Calculated properties

1. cubic In₂O₃, Si–Ge defect pair (Si_In–Ge_In), C1 geometry, q = +2: RPBE at r²SCAN's lattice mean distance from Si to 4 O neighbours (for the defect's Si) 1.706 Å